rev-vdW-DF2 run on S-substituted Mo(110) (one host atom replaced in the top layer), optimized geometry has S off its nominal site finished: h_S above the clean-surface top atomic plane = 0.59 Å, distance of S from the ideal lattice position = 1.12 Å, distance between S and the closest Mo atom = 2.46 Å, Bader charge of the sulfur atom = -0.90 e, Δr_max (host atoms) = 0.19 Å
rev-vdW-DF2 run on one S atom filling a single Rh vacancy 4.3 Å beneath the Al/Rh-terminated (110) facet of RhAl finished: h_S above the clean-surface top atomic plane = -3.76 Å, distance of S from the ideal lattice position = 0.66 Å, distance between S and the closest Al atom = 2.31 Å, distance between S and the closest Rh atom = 2.57 Å, Bader charge of the sulfur atom = -1.24 e, Δr_max (host atoms) = 0.36 Å